Simulation summary

When RhPt (R3̄m, #166) is calculated with r2SCAN, the calculated energy band gap is 0.0 eV.
We ran r2SCAN on Hf₂Cu₂Ga₃ (Cmcm, #63) and found that its G-modulus is 76 GPa and its modulus of elasticity is 191 GPa.
When Mg2BiN (R-3m) is calculated with r2SCAN, the formation enthalpy is -0.6 eV atom⁻¹.
When a Na interstitial (Naᵢ) in Fe₃Al₂Si₃ (P1̄, #2) is calculated with r2SCAN (remark: with one Al atom pushed out of its site, with the framework broken), the binding energy of an extra sodium atom to the host lattice is -4.73 eV.
When Cd8Se7S (F-43m) is calculated with the study of doping limits (r²SCAN, against HSE06's band edges), the n-type pinning energy below the CBM is -1.02 eV, the p-type doping limit relative to the valence band maximum is -0.13 eV and the min(n-type doping limit below CBM, p-type doping limit above VBM) is -1.02 eV.
We ran r2SCAN on La₄MgSi₃O₁₃ (P6₃, #173) and found that its net spin moment is 0.0 μ_B/atom.
We ran BEEF-vdW, on RPBE's structures on the (201) ScTi₃N₄ surface (Cmmm, #65) (slab: large) and found that its BEEF-vdW hydrogen adsorption energy E_ads is 0.34 eV, its BEEF-vdW nitrogen adsorption energy E_ads is 1.10 eV and its ΔE_H* − ΔE_N* from BEEF-vdW is -0.758 eV.
We ran r²SCAN+U+rVV10 on Ba₃VO₅ (I4/mcm, #140) and found that its G-modulus is 36 GPa and its modulus of elasticity is 95 GPa.